| Formula | Symmetry | Case | Theory | Remark | Result |
|---|---|---|---|---|---|
| Mo1 P3 V2 | #155 | - | r2SCAN | - | density of states N(E) averaged over approximately EF ± 0.4 eV 0.493 states/eV per atom; energy of mixing ΔE_mix (reference states: MoP and VP, both in space group P6̄m2) -11.19 meV atom⁻¹ |
| Ag1 Nb3 O8 | #15 | - | PBEsol | - | calculated min. direct gap 1.764 eV |
| Al1 Co2 Ni1 | #123 | - | HSE06 | doubtful: it relaxed to a cell whose proportions differ from the given one's by over 8% | calculated electronic band gap 0.00 eV |
| CaAl4 | I4/mmm | - | HSE06 | - | density of states N(E) averaged over approximately EF ± 0.2 eV 0.205 states/eV per atom |
| Ca1 N1 O2 Ta1 | #99 | - | SCAN | - | formation energy from the elements -2.61 eV per atom |
| Al1 Cd3 In1 S6 | #160 | on the lattice of Zn3InAlS6 | HSE06+D3(BJ) | - | calculated electronic band gap 0.99 eV |
| Cu1 O3 Si1 | #51 | +3% uniaxial strain along [010], other dimensions held | PBEsol+SOC | not the ground state | largest atomic spin magnetic moment 0.634 μ_B; largest absolute orbital contribution to an atom's magnetic moment 0.066 μ_B |
| Cl2 H1 K1 | #140 | - | PBEsol | - | lowest optical phonon frequency at Γ (imaginary shown as negative) 57.63 cm^-1; average high-frequency dielectric constant 2.599; orientationally averaged refractive index in the long-wavelength limit 1.612; refractive index difference ne − no -0.141 |